Task: estimate the DFT-r2SCAN result for tantalum in an interstitial position (Ta_i) in cubic BP (in the q = +1 charge state).
Answer: minimum principal value of the onsite force-constant tensor Φii of the tantalum atom 32.3 eV/Å², on-site force constant of Ta along the intermediate principal axis 32.3 eV/Å² and on-site force constant of Ta along the stiffest direction 48.0 eV/Å²